Compound	Case	Functional	Remark	Result
bare Ru(0001)	reaction [C2H3O2]* + Ti(NMe2)4 → NMe2* + [C2H3O2]Ti(NMe2)3* (Ti(NMe2)4 = tetrakis(dimethylamido)titanium) at a full inhibitor layer of acetic acid (bound by AcOH → C2H3O2* + ½ H2; 7.6 per nm²), less one molecule per cell,, 1.57 nm² cell	rev-vdW-DF2//r²SCAN+rVV10	not checked against measurements; a chelated product may be lower; a product has no bond to the surface, and might desorb	reaction energy (from the separated reactants to the adsorbed products) 0.59 eV
step in which adsorbed C2H4 and adsorbed O react to give adsorbed CH2CH and adsorbed OH on Mo(110)	-	r²SCAN+rVV10//rev-vdW-DF2	not checked against measurements	reaction energy (each species adsorbed separately) 0.65 eV